DFT results

GGA-PBEsol run on Ru5Ta2 (R-3m, No. 166) finished: average DOS within approximately ±0.2 eV of the Fermi level = 1.184 states/eV per atom
GGA-PBEsol run on Ni5PdPtRu (P4/mmm, No. 123) finished: average DOS within approximately ±0.2 eV of the Fermi level = 1.577 states/eV per atom
SCAN run on C40 tantalum disilicide, -1.5% biaxial strain in the (0001) plane finished: average DOS within approximately ±0.2 eV of the Fermi level = 0.362 states/eV per atom
r²SCAN run on Cu7Ag (P-6m2, No. 187), at 12 GPa finished: average DOS within approximately ±0.2 eV of the Fermi level = 0.292 states/eV per atom
DFT-LDA run on Au2CeP2 (I4/mmm, No. 139) finished: average DOS within approximately ±0.2 eV of the Fermi level = 1.188 states/eV per atom
rev-vdW-DF2 run on In5Cu2Ag (Cm, No. 8) finished: average DOS within approximately ±0.2 eV of the Fermi level = 0.337 states/eV per atom
r²SCAN+D3(BJ) run on AgAuBr5 (C2/m, No. 12) finished: average DOS within approximately ±0.2 eV of the Fermi level = 0.301 states/eV per atom
DFT-LDA run on Nb6MnMg (Pm-3), on the lattice of Nb6MnAl (remark: doubtful) finished: average DOS within approximately ±0.2 eV of the Fermi level = 0.662 states/eV per atom
GGA-PBEsol run on Al2Co3Mn (P4/mmm, No. 123) finished: average DOS within approximately ±0.2 eV of the Fermi level = 0.570 states/eV per atom, spin polarisation of the electronic states near the Fermi level = 77.42 %, VRH shear modulus G = 115.5 GPa, E_VRH = 291.2 GPa, C11 = 310.3 GPa, C12 = 144.1 GPa
OFR2 run on Zr2Ti3Cr (R-3m) finished: average DOS within approximately ±0.2 eV of the Fermi level = 1.386 states/eV per atom, spin polarisation of the electronic states near the Fermi level = -17.47 %, largest atomic spin magnetic moment = 2.272 μB
DFT-LDA run on Al2PtFe (P4/mmm, No. 123) finished: average DOS within approximately ±0.2 eV of the Fermi level = 0.237 states/eV per atom, Fermi-surface average of vF = 5.279 10⁵ m/s, VRH shear modulus G = 97.91 GPa, E_VRH = 254.8 GPa, C11 = 286.9 GPa, C12 = 187.8 GPa
AM05 run on SnLu2Se (R-3m, No. 166) finished: average DOS within approximately ±0.2 eV of the Fermi level = 0.443 states/eV per atom, Fermi-surface average of vF = 4.366 10⁵ m/s
r²SCAN run on In2Fe (Fddd, No. 70) (remark: not the ground state) finished: average DOS within approximately ±0.2 eV of the Fermi level = 0.588 states/eV per atom, spin polarisation of the electronic states near the Fermi level = -38.54 %, largest atomic spin magnetic moment = 2.653 μB
BLYP run on Ru2LaGe (Cmcm, No. 63) finished: average DOS within approximately ±0.2 eV of the Fermi level = 0.670 states/eV per atom
DFT-LDA run on β1-AlCu3, +0.75% biaxial strain in the (110) plane finished: average DOS within approximately ±0.2 eV of the Fermi level = 0.266 states/eV per atom, Fermi-surface average of vF = 11.87 10⁵ m/s
HSE06+D3(BJ) run on ZrTiVSe6 (Cm) finished: average DOS within approximately ±0.2 eV of the Fermi level = 0.181 states/eV per atom, spin polarisation of the electronic states near the Fermi level = 16.32 %, largest atomic spin magnetic moment = 1.693 μB